ordered In$_{0.5}$Ga$_{0.5}$Se in R3m, rhombohedral, atomically thin sheet, N = 3 layers by DFT (LDA) (remark: doubtful) => electron affinity 4.80 eV
beta-GaN(110), 6.4 Å slab by HSE06@PBE => electron affinity 3.87 eV; vs experimental value: GaN (wurtzite, P63mc): electron affinity = 4.2 eV
ordered InSe$_{0.5}$S$_{0.5}$(100) in Pmn2$_1$, orthorhombic, 6.0 Å slab by PBEsol+D3 => electron affinity 4.65 eV
Ge1 Li4 O6 Si1(010) in Cm, monoclinic, 14.2 Å slab by WC => electron affinity 1.81 eV
rock salt LiCl(110) in Fm-3m, cubic, 10.7 Å slab by optB88-vdW => electron affinity 1.50 eV
S1 Sb2 Te2, atomically thin sheet by HSEsol (remark: doubtful) => electron affinity 4.79 eV
CdAs2O6 in P-31m, (11-20) surface, 9.8 Å film by HSE06@PBE => electron affinity 5.76 eV
Al3As2Sb in Imm2, (010) surface, 18.8 Å film by DFT-PBE => electron affinity 4.24 eV